[DFT (r2SCAN)] Si-site B at the (011) twin boundary in NiSi (MnP structure type), solute swapped for a Si atom 2.0 Å from the plane of the boundary, one per 0.66 nm² of boundary area (remark: not checked against measurements): impurity segregation energy with respect to a substitutional lattice site in bulk NiSi (negative if bound) = -0.19 eV